First-principles data

r²SCAN predicts that the metal atom (of those within 4 Å) whose 1s level changes most at an O vacancy (charge +2) in amorphous InGaZnO4 of low density (5.53 g/cm³) (remark: such values missed their lab check, which had only other elements; a learned potential made the glass; some sites include a lasting rearrangement of the glass) has a size of the quadrupole coupling C_Q of ¹¹⁵In (mean over 14 sites where that is In) of 301 MHz, a size of the quadrupole coupling C_Q of ¹¹⁵In (lowest of 14 sites where that is In) of 159 MHz, a size of the quadrupole coupling C_Q of ¹¹⁵In (highest of 14 sites where that is In) of 453 MHz, a scatter (1σ) of the size of the quadrupole coupling C_Q of ¹¹⁵In (over 14 sites where that is In) of 82 MHz, a size of the quadrupole coupling C_Q of ¹¹⁵In (mean over the 7 sites where it's bonded to 4 O) of 313 MHz and a size of the quadrupole coupling C_Q of ¹¹⁵In (mean over the 6 sites where it's bonded to 5 O) of 289 MHz.